First-principles data

Within DFT-r2SCAN, the (110) facet of NiGa₅ in #140 (2 Ga termination above Ga and, on the other side, Ga termination above NiGa) is found to have a mean surface energy of 0.74 J/m² and a mean tensile surface stress averaged over directions of 2.0 N/m.

Within DFT-r2SCAN, the (100) facet of CoIn₃ in #136 (2 In termination above CoIn₂ and, on the other side, CoIn₂ termination above CoIn₂) is found to have a mean surface energy of 0.94 J/m² and a mean tensile surface stress averaged over directions of 1.9 N/m.

The (101) facet of YPd₂Ge₂ in #139 (Y termination above Pd and, on the other side, Pd termination above Ge) was studied in DFT-r2SCAN, where its mean surface energy equals 1.34 J/m² and its mean tensile surface stress averaged over directions equals 0.9 N/m.

The (110) facet of FePdTeO₆ in #102 (a half-occupied layer of O termination above 2 O and, on the other side, a half-occupied layer of O termination above 3 O) was studied in DFT-r2SCAN, where its mean surface energy equals 0.81 J/m², its empty surface states below conduction bottom equals 0.19 eV and its mean tensile surface stress averaged over directions equals 2.1 N/m.

The (101) facet of Co₄Si in #87 (Co termination above Co, Co and Si and, on the other side, Co termination above Si) was studied in DFT-r2SCAN, where its mean surface energy equals 2.42 J/m² and its mean tensile surface stress averaged over directions equals 1.8 N/m.

The (100) facet of C15 TaCo₂ (Ta termination above 2 Co and, on the other side, 2 Co termination above Ta) was studied in DFT-r2SCAN, where its mean surface energy equals 2.95 J/m² and its mean tensile surface stress averaged over directions equals 2.1 N/m.

The (101̄1) facet of Ag₄SnP₁₀ in #160 (Ag₂SnP termination above 3 P and, on the other side, AgP₃ termination above 3 P) was studied in DFT-r2SCAN, where its mean surface energy equals 0.58 J/m² and its mean tensile surface stress averaged over directions equals 0.4 N/m.

Within DFT-r2SCAN, the (110) facet of Pd₂₁Ge₈ in #88 (Pd₃Ge termination above Pd and, on the other side, Pd termination above Ge) is found to have a mean surface energy of 1.45 J/m² and a mean tensile surface stress averaged over directions of 1.8 N/m.

The (11-2) surface of Cu3GaAl2Se6 in C2 (ending in 3 Se over Ga2Al, 3 Se and 3 Al and, on the other side, ending in 3 Cu over 3 Se, 3 Cu, 3 Se and 3 Al) was studied in DFT-r2SCAN, where its mean surface energy equals 0.46 J/m² and its mean tensile surface stress averaged over directions equals 0.1 N/m.

Within DFT-r2SCAN, the (013) surface of Yb8Si11 in Imm2 (ending in Si over Si and YbSi and, on the other side, ending in Si over Yb and Si) is found to have a mean surface energy of 1.27 J/m² and a mean tensile surface stress averaged over directions of 0.5 N/m.

The (211) facet of A-site-ordered perovskite PrCu₃Ru₄O₁₂ (O termination above PrRu (out of PrCuRu₂), O, O and O and, on the other side, O termination above CuRu (out of PrCuRu₂) and O) was studied in DFT-r2SCAN, where its mean surface energy equals 1.54 J/m² and its mean tensile surface stress averaged over directions equals 1.0 N/m.

The (001) facet of La₂Ni₂O₅ in #15 (a half-occupied layer of O termination above a half-occupied layer of O and 2 Ni and, on the other side, a half-occupied layer of O termination above a half-occupied layer of O and La₂O) was studied in r2SCAN+U, where its mean surface energy equals 1.26 J/m², its empty surface states below conduction bottom equals 0.58 eV and its mean tensile surface stress averaged over directions equals 1.1 N/m.

The (001) facet of Cd₂Sn₂SbAs₃ in #5 (a half-occupied layer of Sb termination above Cd) was studied in r2SCAN+rVV10, where its mean surface energy equals 0.65 J/m² and its mean tensile surface stress averaged over directions equals 1.5 N/m.

The (100) facet of Ta₃W in #123 (TaW termination above 2 Ta and, on the other side, 2 Ta termination above TaW) was studied in DFT-r2SCAN, where its mean surface energy equals 2.80 J/m² and its mean tensile surface stress averaged over directions equals 3.5 N/m.

Within DFT-r2SCAN, the (311) facet of half-Heusler TaCoSn in #216 (a half-occupied layer of Sn termination above Ta and, on the other side, a half-occupied layer of Sn termination above Co) is found to have a mean surface energy of 2.65 J/m² and a mean tensile surface stress averaged over directions of 1.6 N/m.

The (0001) surface of Hf2RhAl3 in R-3m (ending in 3 Al over Hf and, on the other side, ending in Hf over Rh) was studied in DFT-r2SCAN, where its mean surface energy equals 2.15 J/m² and its mean tensile surface stress averaged over directions equals 2.3 N/m.

Within DFT-r2SCAN, the (101) facet of D022 HfAl₃ in #139 (Al termination above Al and Hf and, on the other side, Al termination above Hf) is found to have a mean surface energy of 1.87 J/m² and a mean tensile surface stress averaged over directions of 1.4 N/m.

The (101) facet of YCoGa₅ in #123 (Y termination above Ga and, on the other side, Ga termination above Ga and CoGa) was studied in DFT-r2SCAN, where its mean surface energy equals 1.36 J/m² and its mean tensile surface stress averaged over directions equals 2.0 N/m.

Within DFT-r2SCAN, the (111) facet of ZrB₁₂ in #225 (3 B termination above Zr and, on the other side, 6 B termination above 3 B) is found to have a mean surface energy of 3.00 J/m² and a mean tensile surface stress averaged over directions of 1.7 N/m.

Within DFT-r2SCAN, the (001) facet of Cu₃SnO₄ in #8 (a half-occupied layer of Cu termination above 2 O and, on the other side, a half-occupied layer of Cu termination above O) is found to have a mean surface energy of 0.59 J/m² and a mean tensile surface stress averaged over directions of -0.1 N/m.

The (111) facet of type-I clathrate Na₄Si₂₃ (Si termination above Na and 3 Si and, on the other side, Si termination above 3 Si) was studied in DFT-r2SCAN, where its mean surface energy equals 0.84 J/m² and its mean tensile surface stress averaged over directions equals -0.2 N/m.

Within DFT-r2SCAN, the (001) surface of YScNi2Al in Imm2 (ending in Y over Ni2Al and, on the other side, ending in Sc over Ni2Al) is found to have a mean surface energy of 1.38 J/m² and a mean tensile surface stress averaged over directions of 2.7 N/m.

Within DFT-r2SCAN, the (001) facet of ScZrCo₂Al in #44 (Sc termination above Co₂Al and, on the other side, Zr termination above Co₂Al) is found to have a mean surface energy of 1.92 J/m² and a mean tensile surface stress averaged over directions of 3.2 N/m.

Within DFT-r2SCAN, the (100) facet of MnCoAl₁₂ in #38 (a half-occupied layer of Al termination above 2 Al and, on the other side, a half-occupied layer of Al termination above CoAl₂) is found to have a mean surface energy of 1.32 J/m² and a mean tensile surface stress averaged over directions of 2.0 N/m.

Within DFT-r2SCAN, the (110) facet of CuPdRhS₄ in #74 (a half-occupied layer of Cu termination above PdRhS₄) is found to have a mean surface energy of 0.84 J/m² and a mean tensile surface stress averaged over directions of -0.2 N/m.

Within DFT-r2SCAN, the (100) facet of MgSc₂O₄ in #227 (a half-occupied layer of Mg termination above Sc₂O₄) is found to have a mean surface energy of 1.28 J/m², a filled surface states above valence top of 0.45 eV and a mean tensile surface stress averaged over directions of 1.0 N/m.

The (001) surface of Fe6Ge5 in C2/m (ending in half a plane of Fe over 2 Ge) was studied in DFT-r2SCAN, where its mean surface energy equals 1.32 J/m² and its mean tensile surface stress averaged over directions equals 0.9 N/m.

The (210) facet of ordered Hf₀.₂₅Ti₀.₇₅N in #221 (Ti₂N₂ termination above HfTiN₂ and, on the other side, HfTiN₂ termination above Ti₂N₂) was studied in DFT-r2SCAN, where its mean surface energy equals 2.23 J/m² and its mean tensile surface stress averaged over directions equals 1.8 N/m.

Within DFT-r2SCAN, the (10-11) surface of IrGe4 in P3121 (ending in half a plane of Ge over Ge) is found to have a mean surface energy of 0.97 J/m² and a mean tensile surface stress averaged over directions of 1.6 N/m.

The (0001) facet of θ-Ni₂Si in #194 (NiSi termination above Ni and, on the other side, Ni termination above NiSi) was studied in DFT-r2SCAN, where its mean surface energy equals 1.93 J/m² and its mean tensile surface stress averaged over directions equals 1.5 N/m.

The (110) surface of Cu2HgSnTe2Se2 in C2 (ending in half a plane of Hg over Te and, on the other side, ending in half a plane of Hg over Se) was studied in r2SCAN+rVV10, where its mean surface energy equals 0.49 J/m² and its mean tensile surface stress averaged over directions equals 0.0 N/m.

The (101) surface of Cr5B3 in I4/mcm (ending in B over Cr, B and Cr and, on the other side, ending in Cr over B and Cr) was studied in DFT-r2SCAN, where its mean surface energy equals 3.80 J/m² and its mean tensile surface stress averaged over directions equals 2.7 N/m.